First-principles data

LAK on r2SCAN geometries gives an O atom (bonded to 2 In and 1 Ga; 2.80 Å from the defect) at interstitial H (charge -1; as H on metal; nearest metals Ga at 1.7 Å, In at 1.8 Å, Ga at 2.7 Å, In at 3.1 Å and Ga at 3.3 Å) in amorphous In-Ga-O with In:Ga = 1:1 (remark: such values missed their lab check; a learned potential made the glass; usually not the lowest form at this charge; includes a lasting rearrangement of the glass) a C_Q (e²qQ/h) of ¹⁷O of 4.91 MHz.
HSE06 on r2SCAN geometries gives an O atom (bonded to 2 Ga and 1 Zn; 3.60 Å from the defect) at interstitial H (charge -1; as a hydroxyl; nearest metals Ga at 2.4 Å, In at 2.7 Å, Ga at 3.0 Å, Ga at 3.3 Å and Ga at 3.4 Å) in amorphous In-Ga-Zn-O (In:Ga:Zn = 1:4:1) (remark: such values missed their lab check; a learned potential made the glass; metals trap two of the electrons, and in HSE06 such forms are almost never as stable as charge +1; includes a lasting rearrangement of the glass) a C_Q (e²qQ/h) of ¹⁷O of 3.42 MHz.